Calculated properties

ωB97X-D3(BJ) gives the gas-phase reaction MoO2Br2 + Si(OH)(NH2)3 → MoO(OSi(NH2)3)(OH)Br2 (second reactant: a molecular model of a silanol on nitride; surface modeled: silicon nitride) (remark: the new group bends back onto the metal, which a surface may not allow) a H–O distance in the product (broken bond) of 4.08 Å, a Mayer bond order of the broken H-O bond in the product of 0.00, a product Mo-O bond length (bond formed by the reaction) of 1.86 Å, a Mo–O Mayer bond order in the product (new bond) of 1.02, a product H-O bond length (bond formed by the reaction) of 0.96 Å and a H–O Mayer bond order in the product (new bond) of 0.92.
ωB97X-D3(BJ) gives the reactant complex of the gas-phase protolysis Ir(acac)3 + HCl → Ir(acac)2Cl + Hacac (singlet; Hacac: acetylacetone (enol), acac: acetylacetonate) a r(H–O) for the bond made in the reaction of 1.78 Å and a H–O Mayer BO (bond made in the reaction) of 0.04.
ωB97X-D3(BJ) predicts that the MoOF4···Si(OH)2(OSiH3)2 pre-reactive complex leading to Mo(OSi(OH)(OSiH3)2)(OH)F4 in the gas phase (singlet; second reactant: a molecular model of a geminal silanol; surface modeled: silica) has an interatomic distance R(H-O) for the bond cleaved during the reaction of 0.97 Å, a Mayer bond order of the H–O bond broken in the reaction of 0.91, a r(Mo–O) for the bond made in the reaction of 2.17 Å, a Mo–O Mayer BO (bond made in the reaction) of 0.37, a r(H–O) for the bond made in the reaction of 2.51 Å and a H–O Mayer BO (bond made in the reaction) of 0.00.
ωB97X-D3(BJ) gives the transition state of the gas-phase reaction CH3C(O)OH + cyclo[NHSiH2NHSiH2] → CH3C(O)OSiH2NHSiH2NH2 (singlet path; second reactant: a molecular model of a silazane ring of two Si; surface modeled: silicon nitride) a bond-breaking H···O distance of 1.20 Å, a Mayer bond order (MBO) of the H–O bond being broken of 0.56, a bond-breaking Si···N distance of 1.84 Å, a Mayer bond order (MBO) of the Si–N bond being broken of 0.85, a distance between the H and N atoms of the bond being made of 1.30 Å and a MBO of the forming H–N bond of 0.46.
ωB97X-D3(BJ) predicts that the gas-phase addition Mo((CH3)3CN)2(N(CH3)2)2 + H2O → Mo((CH3)3CNH)((CH3)3CN)(N(CH3)2)2(OH) has a H–O distance in the product (broken bond) of 3.62 Å, a Mayer bond order of the broken H-O bond in the product of 0.00, a product Mo-O bond length (bond formed by the reaction) of 1.99 Å, a Mo–O Mayer bond order in the product (new bond) of 0.92, a product H-N bond length (bond formed by the reaction) of 1.01 Å and a H–N Mayer bond order in the product (new bond) of 0.92.
ωB97X-D3(BJ) predicts that the product complex of the gas-phase reaction Hf(CH3O)3Cp + SiF(OH)(OSiH3)2 → Hf(OSiF(OSiH3)2)(CH3O)2Cp + CH3OH (singlet; second reactant: a molecular model of a silanol beside a fluoride; surface modeled: silica) has a r(H–O) for the bond made in the reaction of 0.97 Å and a H–O Mayer BO (bond made in the reaction) of 0.91.
ωB97X-D3(BJ) gives the gas-phase reaction Mo(MeCp)(CO)(NO) + HOSiH2OSiH2OH → MoH(OSiH2OSiH2OH)(MeCp)(CO)(NO) (second reactant: a molecular model of a pair of neighbouring silanols; surface modeled: silica) a H–O distance in the product (broken bond) of 3.48 Å, a Mayer bond order of the broken H-O bond in the product of 0.00, a product Mo-H bond length (bond formed by the reaction) of 1.69 Å, a Mo–H Mayer bond order in the product (new bond) of 0.78, a product Mo-O bond length (bond formed by the reaction) of 2.03 Å and a Mo–O Mayer bond order in the product (new bond) of 0.72.
ωB97X-D3(BJ) gives the transition state of the gas-phase protolysis Pt(acac)2 + HCl → Pt(acac)Cl + Hacac (singlet path; Hacac: acetylacetone (enol), acac: acetylacetonate) a distance between the H and O atoms of the bond being made of 1.13 Å and a MBO of the forming H–O bond of 0.52.
ωB97X-D3(BJ) predicts that the transition state of the gas-phase reaction Al(CH3CH(CH3)O)(CH3)2 + SiH(OSiH3)3 → Al(Si(OSiH3)3)(CH3)2 + CH3CH(CH3)OH (singlet path, step 1 of 2; second reactant: a molecular model of a hydride; surface modeled: silica) (remark: another of the model's groups binds in the highest saddle, which may lie too low) has a r(H–O) for the bond made in the reaction of 1.14 Å and a H–O Mayer BO (bond made in the reaction) of 0.51.
ωB97X-D3(BJ) gives the transition state of the gas-phase addition VOCl3 + CH3OH → V(CH3O)(OH)Cl3 (singlet path) a bond-breaking H···O distance of 1.29 Å, a Mayer bond order (MBO) of the H–O bond being broken of 0.31, a distance between the V and O atoms of the bond being made of 1.97 Å, a MBO of the forming V–O bond of 0.73, a distance between the H and O atoms of the bond being made of 1.15 Å and a MBO of the forming H–O bond of 0.54.
ωB97X-D3(BJ) gives the transition state of the gas-phase reaction Hf(CH3O)3Cp + Si(OH)2(OSiH3)2 → Hf(OSi(OH)(OSiH3)2)(CH3O)2Cp + CH3OH (singlet path; second reactant: a molecular model of a geminal silanol; surface modeled: silica) a distance between the H and O atoms of the bond being made of 1.27 Å and a MBO of the forming H–O bond of 0.38.
ωB97X-D3(BJ) gives the transition state of the gas-phase reaction RuO4 + Si(OH)(CH3)(OSiH3)2 → RuO3(OSi(CH3)(OSiH3)2)(OH) (singlet path; second reactant: a molecular model of a silanol beside a methyl; surface modeled: a low-k organosilicate) a bond-breaking H···O distance of 1.33 Å, a Mayer bond order (MBO) of the H–O bond being broken of 0.30, a distance between the Ru and O atoms of the bond being made of 2.19 Å, a MBO of the forming Ru–O bond of 0.52, a distance between the H and O atoms of the bond being made of 1.11 Å and a MBO of the forming H–O bond of 0.63.
ωB97X-D3(BJ) gives the transition state of the gas-phase reaction Mo(MeCp)(CO)(NO) + HOSiH2OSiH2OH → MoH(OSiH2OSiH2OH)(MeCp)(CO)(NO) (singlet path; second reactant: a molecular model of a pair of neighbouring silanols; surface modeled: silica) a bond-breaking H···O distance of 1.38 Å, a Mayer bond order (MBO) of the H–O bond being broken of 0.27, a distance between the Mo and H atoms of the bond being made of 1.75 Å, a MBO of the forming Mo–H bond of 0.45, a distance between the Mo and O atoms of the bond being made of 2.14 Å and a MBO of the forming Mo–O bond of 0.47.
ωB97X-D3(BJ) predicts that the reactant complex of the gas-phase protolysis Rh(acac)(cod) + HI → Rh(cod)I + Hacac (singlet; Hacac: acetylacetone (enol), acac: acetylacetonate, cod: 1,5-cyclooctadiene) has a r(H–O) for the bond made in the reaction of 2.62 Å and a H–O Mayer BO (bond made in the reaction) of 0.00.
ωB97X-D3(BJ) gives the reactant complex of the gas-phase addition MoO2(acac)2 + H2O → MoO(acac)2(OH)2 (singlet; acac: acetylacetonate) an interatomic distance R(H-O) for the bond cleaved during the reaction of 0.97 Å, a Mayer bond order of the H–O bond broken in the reaction of 0.98, a r(Mo–O) for the bond made in the reaction of 4.04 Å, a Mo–O Mayer BO (bond made in the reaction) of 0.02, a r(H–O) for the bond made in the reaction of 3.04 Å and a H–O Mayer BO (bond made in the reaction) of 0.00.
ωB97X-D3(BJ) predicts that the product complex of the gas-phase reaction Si(OCH3)3(CH2CH2CH3) + Si(OH)(OSiH3)3 → Si(OCH3)2(CH2CH2CH3)(OSi(OSiH3)3) + CH3OH (singlet; second reactant: a molecular model of a lone silanol; surface modeled: silica) has a r(H–O) for the bond made in the reaction of 0.97 Å and a H–O Mayer BO (bond made in the reaction) of 0.92.
ωB97X-D3(BJ) gives the transition state of the gas-phase reaction MoO2Br2 + HOSiH2OSiH2OH → MoO(OSiH2OSiH2OH)(OH)Br2 (singlet path; second reactant: a molecular model of a pair of neighbouring silanols; surface modeled: silica) (remark: another of the model's groups binds in the highest saddle, which may lie too low) a bond-breaking H···O distance of 1.27 Å, a Mayer bond order (MBO) of the H–O bond being broken of 0.36, a distance between the Mo and O atoms of the bond being made of 2.14 Å, a MBO of the forming Mo–O bond of 0.54, a distance between the H and O atoms of the bond being made of 1.16 Å and a MBO of the forming H–O bond of 0.54.
ωB97X-D3(BJ) predicts that the reactant complex of the gas-phase reaction Mo(cyclo[CH2CHCHCHCHCHCH])(CO)2 + C6H5OH → MoH(cyclo[CH2CHCHCHCHCHCH])(OC6H5)(CO)2 (singlet; second reactant: a molecular model of a phenolic hydroxyl; surface modeled: an oxidised carbon mask, or a resist) has an interatomic distance R(H-O) for the bond cleaved during the reaction of 0.97 Å, a Mayer bond order of the H–O bond broken in the reaction of 0.94, a r(Mo–H) for the bond made in the reaction of 3.76 Å, a Mo–H Mayer BO (bond made in the reaction) of 0.00, a r(Mo–O) for the bond made in the reaction of 3.96 Å and a Mo–O Mayer BO (bond made in the reaction) of 0.00.
ωB97X-D3(BJ) predicts that the product complex of the gas-phase silylation Nb(CH3O)5 + SiH4 → Nb(CH3O)4(SiH3) + CH3OH (singlet) has a r(H–O) for the bond made in the reaction of 0.97 Å and a H–O Mayer BO (bond made in the reaction) of 0.92.
ωB97X-D3(BJ) gives the reactant complex of the gas-phase reaction CH3C(O)OH + SiCl(OSiH3)3 → HCl + Si(OSiH3)3(OC(O)(CH3)) (singlet; second reactant: a molecular model of a chloride; surface modeled: silica) an interatomic distance R(H-O) for the bond cleaved during the reaction of 0.98 Å, a Mayer bond order of the H–O bond broken in the reaction of 0.94, an interatomic distance R(Si-Cl) for the bond cleaved during the reaction of 2.04 Å, a Mayer bond order of the Si–Cl bond broken in the reaction of 1.21, a r(H–Cl) for the bond made in the reaction of 4.57 Å and a H–Cl Mayer BO (bond made in the reaction) of 0.00.
ωB97X-D3(BJ) gives the reactant complex of the gas-phase reaction CoCp(CO) + SiH3OH → CoH(OSiH3)Cp(CO) (triplet; second reactant: a molecular model of a lone silanol, in its smallest model; surface modeled: silica) an interatomic distance R(H-O) for the bond cleaved during the reaction of 0.96 Å, a Mayer bond order of the H–O bond broken in the reaction of 0.92, a r(Co–H) for the bond made in the reaction of 2.74 Å, a Co–H Mayer BO (bond made in the reaction) of 0.02, a r(Co–O) for the bond made in the reaction of 2.26 Å and a Co–O Mayer BO (bond made in the reaction) of 0.20.
ωB97X-D3(BJ) predicts that the product complex of the gas-phase reaction Hf(CH3O)3Cp + Si(OH)(NH2)3 → Hf(OSi(NH2)3)(CH3O)2Cp + CH3OH (singlet; second reactant: a molecular model of a silanol on nitride; surface modeled: silicon nitride) has a r(H–O) for the bond made in the reaction of 1.00 Å and a H–O Mayer BO (bond made in the reaction) of 0.84.
ωB97X-D3(BJ) predicts that the reactant complex of the gas-phase reaction Ru(tmm)(CO)2 + Si(OOH)(OSiH3)3 → RuH(OOSi(OSiH3)3)(tmm)(CO)2 (singlet; second reactant: a molecular model of a hydroperoxide; surface modeled: silica; tmm: trimethylenemethane) has an interatomic distance R(H-O) for the bond cleaved during the reaction of 0.97 Å, a Mayer bond order of the H–O bond broken in the reaction of 0.96, a r(Ru–H) for the bond made in the reaction of 4.38 Å, a Ru–H Mayer BO (bond made in the reaction) of 0.00, a r(Ru–O) for the bond made in the reaction of 4.78 Å and a Ru–O Mayer BO (bond made in the reaction) of 0.00.
ωB97X-D3(BJ) predicts that the transition state of the gas-phase reaction CoCp(CO) + Si(OH)(NH2)3 → CoH(OSi(NH2)3)Cp(CO) (singlet path; second reactant: a molecular model of a silanol on nitride; surface modeled: silicon nitride) has a bond-breaking H···O distance of 1.43 Å, a Mayer bond order (MBO) of the H–O bond being broken of 0.23, a distance between the Co and H atoms of the bond being made of 1.46 Å, a MBO of the forming Co–H bond of 0.64, a distance between the Co and O atoms of the bond being made of 1.91 Å and a MBO of the forming Co–O bond of 0.57.
ωB97X-D3(BJ) gives the gas-phase reaction Ru(C2H5)Cp(CO) + HOSiH2OSiH2OH → RuH(OSiH2OSiH2OH)(C2H5)Cp(CO) (second reactant: a molecular model of a pair of neighbouring silanols; surface modeled: silica) (remark: a species has a lower, rearranged form) a H–O distance in the product (broken bond) of 2.29 Å, a Mayer bond order of the broken H-O bond in the product of 0.00, a product Ru-H bond length (bond formed by the reaction) of 1.58 Å, a Ru–H Mayer bond order in the product (new bond) of 0.78, a product Ru-O bond length (bond formed by the reaction) of 2.07 Å and a Ru–O Mayer bond order in the product (new bond) of 0.51.
ωB97X-D3(BJ) gives the transition state of the gas-phase reaction Hf(CH3O)(MeCp)2(CH3) + SiH3OH → Hf(OSiH3)(MeCp)2(CH3) + CH3OH (singlet path; second reactant: a molecular model of a lone silanol, in its smallest model; surface modeled: silica) a distance between the H and O atoms of the bond being made of 1.25 Å and a MBO of the forming H–O bond of 0.36.
ωB97X-D3(BJ) gives the transition state of the gas-phase reaction Hf(CH3O)3Cp + HOSiH2OSiH2OH → Hf(OSiH2OSiH2OH)(CH3O)2Cp + CH3OH (singlet path; second reactant: a molecular model of a pair of neighbouring silanols; surface modeled: silica) a distance between the H and O atoms of the bond being made of 1.25 Å and a MBO of the forming H–O bond of 0.41.
ωB97X-D3(BJ) gives the reactant complex of the gas-phase reaction Hf(CH3O)(MeCp)2(CH3) + C6H5OH → Hf(OC6H5)(MeCp)2(CH3) + CH3OH (singlet; second reactant: a molecular model of a phenolic hydroxyl; surface modeled: an oxidised carbon mask, or a resist) a r(H–O) for the bond made in the reaction of 1.78 Å and a H–O Mayer BO (bond made in the reaction) of 0.08.
ωB97X-D3(BJ) gives the reactant complex of the gas-phase reaction Ru(C2H5)Cp(CO) + Si(OH)(NH2)3 → RuH(OSi(NH2)3)(C2H5)Cp(CO) (singlet; second reactant: a molecular model of a silanol on nitride; surface modeled: silicon nitride) an interatomic distance R(H-O) for the bond cleaved during the reaction of 0.97 Å, a Mayer bond order of the H–O bond broken in the reaction of 0.90, a r(Ru–H) for the bond made in the reaction of 2.88 Å, a Ru–H Mayer BO (bond made in the reaction) of 0.00, a r(Ru–O) for the bond made in the reaction of 3.51 Å and a Ru–O Mayer BO (bond made in the reaction) of 0.00.
ωB97X-D3(BJ) predicts that the reactant complex of the gas-phase reaction Hf(CH3O)3Cp + Si(NH2)4 → Hf(NHSi(NH2)3)(CH3O)2Cp + CH3OH (singlet; second reactant: a molecular model of an amino group; surface modeled: silicon nitride) has a r(H–O) for the bond made in the reaction of 2.43 Å and a H–O Mayer BO (bond made in the reaction) of 0.00.
ωB97X-D3(BJ) predicts that the gas-phase reaction CH3C(O)OH + Si(O)(OSiH3)2 → Si(OH)(OSiH3)2(OC(O)(CH3)) (second reactant: a molecular model of a silanone, which is an Si=O; surface modeled: silica) has a H–O distance in the product (broken bond) of 2.42 Å, a Mayer bond order of the broken H-O bond in the product of 0.00, a product H-O bond length (bond formed by the reaction) of 0.96 Å, a H–O Mayer bond order in the product (new bond) of 0.91, a product Si-O bond length (bond formed by the reaction) of 1.69 Å and a Si–O Mayer bond order in the product (new bond) of 1.09.
ωB97X-D3(BJ) predicts that the transition state of the gas-phase protolysis Rh(acac)3 + HCl → Rh(acac)2Cl + Hacac (singlet path; Hacac: acetylacetone (enol), acac: acetylacetonate) has a distance between the H and O atoms of the bond being made of 1.04 Å and a MBO of the forming H–O bond of 0.69.